According to LDA on r2SCAN+rVV10 geometries, a substrate-free HfO2 film with a thickness of 8 cation layers, cut parallel to the (011) plane of the polar Pca21 crystal (polar along c, each face carrying 1 HF per 37 Å² surface cell) (remark: not checked against measurements; includes the effect of the field from its faces' net charge; the bare film is only metastable; it may have no barrier to the lower form; only metastable) has a ΔE_ads per HF vs. the bare slab (exothermic if negative) of -2.713 eV.